When KIn2 (Imma) is calculated with r²SCAN+rVV10, the mean surface energy of the equilibrium shape is 0.45 J/m², the share of the equilibrium shape on its main form of face is 59 %, the flatness of the equilibrium shape is 1.06, the elongation of the equilibrium shape is 1.45, the sphericity of the equilibrium shape is 0.88 and the formation energy of a 5 nm particle is -0.143 eV per atom.
When rhombohedral CuTaO3 (R-3c, #167) is calculated with r²SCAN+U, the density is 8.78 g/cm³ and the energy above competing phases is 47 meV/atom.
We ran r²SCAN+rVV10 on the hexagonal KNbSe2 (0001) surface (P63/mmc, #194) (remark: may be polar) and found that its surface energy is 1.12 J/m2.
We ran r²SCAN on orthorhombic BaLaCuTe3 (Pnma, #62) and found that its energy of formation is -1.53 eV/atom.